Calculated properties

Q: What does r2SCAN meta-GGA give for monoclinic Fe$_2$P$_2$O$_7$ (P2$_1$/c) (remark: doubtful)?
A: The hole mass (harmonic mean over directions) is 8.661 m_e.

Q: What does r2SCAN meta-GGA give for orthorhombic Ti$_3$Pt$_3$Ge$_2$Si (Imm2)?
A: The hole mass (harmonic mean over directions) is 0.642 m_e.